DFT results

CsBr2 [I4/mmm, No. 139], (110) surface, 3.4 Å thick layer / SevenNet-0+D3(BJ) (machine-learned potential) / surface energy per unit area 0.12 J/m^2
Zr5CN4 [Immm, No. 71], (010) surface, 9.1 Å thick layer / AM05 (remark: doubtful: it includes the strain energy of another functional's geometry) / surface energy per unit area 1.65 J/m^2
WMg3O6 [P21/c, No. 14], (001) surface, 11.3 Å thick layer / N12-SX (remark: doubtful: it includes the strain energy of another functional's geometry) / surface energy per unit area 1.21 J/m^2
Sr2RuH6 [Fm-3m], (111) surface, 13.0 Å film / r2SCAN+SOC / surface energy per unit area 0.54 J/m^2